First-principles data

tetragonal Rb$_{2}$PdF$_{5}$ in P4/mmm by HSE06 → calculated VBM–CBM gap 2.95 eV
cubic La$_{3}$InO$_{6}$ in Ia$\bar{3}$ by HSE06 → calculated VBM–CBM gap 3.07 eV
cubic Mg$_{32}$Si$_{15}$B in Im$\bar{3}$m by r2SCANh → calculated VBM–CBM gap 0.00 eV
triclinic Mo$_{3}$Cr$_{22}$Ni$_{50}$ in P1 by r²SCAN → calculated VBM–CBM gap 0.00 eV
cubic KNa$_{2}$Bi in Fm$\bar{3}$m by r²SCAN → calculated VBM–CBM gap 0.56 eV
orthorhombic SrRh$_{2}$O$_{4}$ in Pmmn by HSE06 → calculated VBM–CBM gap 3.18 eV
tetragonal Ba$_{24}$MnSn$_{7}$O$_{40}$ in I$\bar{4}$ by HSE06 → calculated VBM–CBM gap 3.05 eV
orthorhombic Ti$_{2}$ZnO in Cmcm by r²SCAN → calculated VBM–CBM gap 0.00 eV
SrZn2As2 in P-3m1 by DD-r2SCANH with spin-orbit coupling → calculated VBM–CBM gap 1.12 eV
monoclinic La$_{2}$Ti$_{3}$O$_{9}$ in C2/m by HSE06 → calculated VBM–CBM gap 3.58 eV
monoclinic LaTaO$_{4}$ by DD-RSH-CAM with spin-orbit coupling → calculated VBM–CBM gap 6.12 eV
hexagonal BaCa$_{2}$In$_{6}$O$_{12}$ in P$\bar{6}$ by HSE06 → calculated VBM–CBM gap 3.65 eV
Cd3BeSe4 in I-42m by HSE06 → calculated VBM–CBM gap 2.03 eV
2H-LiTaS2 in P63/mmc by DD-RSH-CAM with spin-orbit coupling → calculated VBM–CBM gap 1.15 eV
cubic Lu$_{2}$MgTe$_{4}$ in Fd$\bar{3}$m by HSE06 → calculated VBM–CBM gap 1.36 eV
trigonal HgO in P3$_{2}$21 by G0W0 with spin-orbit coupling → calculated VBM–CBM gap 2.52 eV [experimental value: HgO (Pnma): band gap = 2.2 eV]
monoclinic SrPt$_{4}$As$_{6}$ in C2/c by HSE06 → calculated VBM–CBM gap 0.43 eV
tetragonal Al$_{2}$GeTe in P$\bar{4}$m2 by evGW0 → calculated VBM–CBM gap 1.31 eV
orthorhombic C$_{4}$H$_{2}$O$_{3}$ in P2$_{1}$2$_{1}$2$_{1}$ by HSE06 → calculated VBM–CBM gap 4.33 eV
y-Y$_{2}$Si$_{2}$O$_{7}$ by HSE06 → calculated VBM–CBM gap 7.10 eV
monoclinic Sn$_{5}$O$_{6}$ in P2$_{1}$/c by HSE06 → calculated VBM–CBM gap 1.75 eV
perovskite GdScO$_{3}$ by HSE06 → calculated VBM–CBM gap 6.20 eV
tetragonal ordered Ge$_{0.5}$Si$_{0.5}$S$_{2}$ in I$\bar{4}$ by an optimally tuned hybrid with spin-orbit coupling → calculated VBM–CBM gap 4.06 eV
Co8RuGe8Te7 in P1 by HSE06 → calculated VBM–CBM gap 0.47 eV